r2SCAN+rVV10 predicts that atomic H adsorbed on Si0.5Ge0.5(100)-(2×1), with one H on each dimer atom (coverage 0.82 per nm²) (remark: not checked against measurements; one random arrangement of the alloy; a bond of the surface opens) has an adsorption energy (negative if bound) of -1.48 eV and an adsorption energy (against half a free H2 molecule) of 0.85 eV.
ωB97M-V//ωB97X-D3(BJ) predicts that gaseous Mo(O2CH)3⁻ (anion of: tris(formato)molybdenum) has a ground-state spin multiplicity of 5.
r2SCAN predicts that the point defect Re<sub>In</sub> in ZnInGaO<sub>4</sub> (zinc indium gallium oxide) in R3m, rhombohedral has a distance from the Re atom to its nearest neighbour, O (charge +4) of 1.87 Å, a displacement of the Re atom from the lattice site (charge +4) of 0.12 Å, a distance from the Re atom to its nearest neighbour, O (charge +3) of 1.92 Å, a displacement of the Re atom from the lattice site (charge +3) of 0.05 Å, a distance from the Re atom to its nearest neighbour, O (charge +2) of 1.98 Å and a displacement of the Re atom from the lattice site (charge +2) of 0.01 Å.
HSE06-D3(BJ)//r2SCAN+rVV10 gives an inhibitor layer of ethanethiol (bound by EtSH + NH2* → C2H5S* + NH3) on amorphous Si<sub>3</sub>N<sub>4</sub>, surface groups: 4.3 NH<sub>2</sub>/nm² + 4.3 NH/nm² (1.16 nm² cell) (remark: r2SCAN+rVV10 missed its lab check on layers' densities and losses; one patch of a glass that a learned potential made; the slab has a lower form; this layer may not form) a reaction energy per added molecule (from 0 to 0.9 per nm²) of -0.48 eV, a reaction energy per added molecule (from 0.9 to 1.7 per nm²) of -0.32 eV, a reaction energy per added molecule (from 1.7 to 2.6 per nm²) of -0.30 eV, a reaction energy per added molecule (from 2.6 to 3.4 per nm²) of -0.24 eV and a reaction energy per added molecule (from 3.4 to 4.3 per nm²) of 0.40 eV.
transition-state theory on RPBE with r2SCAN+rVV10's prefactor gives a single Ir adatom on the Ir(100) surface (remark: the same calculation in r2SCAN+rVV10 missed its lab check on barriers) a rate per path of hopping in the easiest direction (25 °C) of 1.7e-06 s⁻¹, a rate per path of hopping in the easiest direction (100 °C) of 0.0075 s⁻¹, a rate per path of hopping in the easiest direction (250 °C) of 100 s⁻¹ and a rate per path of hopping in the easiest direction (400 °C) of 20000 s⁻¹.
B2GP-PLYP-D3(BJ)//ωB97X-D3(BJ) predicts that the gas-phase dissociative electron attachment e⁻ + LaCl2(NEtMe) → LaCl(NEtMe)⁻ + Cl (remark: not checked against measurements) has a thermochemical threshold energy at 0 K of 4.53 eV.
r2SCAN predicts that the tetragonal (P42/nmc) phase of Hf<sub>0.5</sub>Zr<sub>0.5</sub>O<sub>2</sub> doped with Sr on 6.25% of cation sites, with 3.12% of the O sites vacant for charge compensation (clamped to the polar phase's (111) plane at +2% biaxial strain, in its own lowest orientation, one quasi-random Hf15Zr15Sr2O62 cell) (remark: not checked against measurements; the tetragonal cell is distorted, and is tetragonal only on average) has a mean optical permittivity of 4.77.
harmonic transition-state theory on optB88-vdW//rev-vdW-DF2 predicts that the reaction HN(CH3)2* → N(CH3)2* + H* on Si-terminated tetragonal MoSi2(112) precovered with 2.4 N(CH3)2 per nm² (1.24 nm² cell) (remark: the same calculation in rev-vdW-DF2 missed its lab check on clean surfaces' barriers) has a log10 of the forward rate constant in s⁻¹ (200 °C) of 3.5, a log10 of the forward rate constant in s⁻¹ (300 °C) of 5.2, a log10 of the forward rate constant in s⁻¹ (400 °C) of 6.4 and a log10 of the backward rate constant in s⁻¹ (300 °C, per site at unit coverages) of 1.4.